DFT results

crystal	space group	system	functional	remark	E_vac − EF [eV]
Mo1 Ni1 Ru1	-	(010) slab, film thickness ~8 Å, plane indexed on the ordered lattice, Ir replacing the outermost Ni atoms	HISS	-	5.24
Si1 W1	-	(101) slab, ≈11-Å-thick layer	PBEsol	-	4.80
(010)-oriented Pd1 V4 surface	Fmmm	slab thickness = 8.5 Å	vdW-DF	-	4.39
(101)-oriented Pd1 Pt4 Zn5 surface	P4/mmm	slab thickness = 11.2 Å	r²SCAN	-	4.33
As2 Te3	-	neutral As on the Te site (6-fold site) in a sheet, 35-site supercell	LDA	-	5.15
(010)-oriented Al1 La2 Si1 surface	Amm2	slab thickness = 4.5 Å	PBEsol	-	2.91
(100)-oriented Co8 Rh1 surface	I4/mmm	slab thickness = 7.5 Å	r²SCAN	-	4.37
Pd1 Se6 W1 Zr1	-	two-dimensional crystal	LDA	doubtful	5.72
(110)-oriented Cr3 Ru1 surface	P4/mmm	slab thickness = 6.0 Å	r2SCAN+rVV10	doubtful: the run may have ended in a false, metastable or unconverged electronic or spin state	4.54
(10-11)-oriented Bi1 F6 Fr2 surface	P-3m1	slab thickness = 7.6 Å	HSE06	-	6.37
(10-10)-oriented Hf3 In3 Pd2 surface	P-62m	slab thickness = 12.9 Å	TASK	-	3.79
(11-20)-oriented Au1 Bi1 In1 surface	P6_3mc	slab thickness = 9.0 Å	HSE06	doubtful	3.81
(010)-oriented Ca1 Pt1 Si1 surface	P2_1/c	slab thickness = 8.6 Å	r²SCAN	-	3.50
(010)-oriented Ru1 Sc1 Ta2 surface	Immm	slab thickness = 9.0 Å	HISS	-	4.57
(010)-oriented Au2 Sn2 Sr1 surface	P2_1/m	slab thickness = 6.9 Å	r2SCAN+SOC	-	3.90
Bi4 Sb2 Se1 Te8	-	neutral Se on the Sb site in a sheet, 30-site supercell	r2SCAN+D3(BJ)-ATM	doubtful	5.08